Compound, Space group, System, Functional, Remark, Result
platinum cluster (n = 2) on a bare TaC(100) substrate, -, not reacted with the substrate, r²SCAN+rVV10, this method missed its lab check, energy of the heaped or upright form less the flat-lying form 1.85 eV
quartz (SiO2), P3_221, "F–F complex (F_O–F_i), charge -1, spin 1/2, about C1 symmetry, nucleus: O with 2 Si at 1.60 to 1.65 Å, 1.65 Å from the atom with the most spin", r²SCAN on HSE06 geometries, this charge is never the stable one, ¹⁷O quadrupolar coupling constant CQ -4.29 MHz; ∫(ρ↑ − ρ↓) dV over the atom's Voronoi cell 0.097 electrons